[GW (G₀W₀@r2SCAN)] strontium copper oxide (SrCu2O4) (I4_1/a, #88): computed bandgap energy = 1.78 eV
[r2SCAN with HSE06 band edges] SrTiO3 (strontium titanium oxide) (Imma, #74), point defect Ti_i (remark: further charges may be stable; By its imaginary polar vibration the perfect crystal would distort at 0 K, and these numbers are for the undistorted form): (4+/3+) defect level below the bottom of the conduction band = 0.66 eV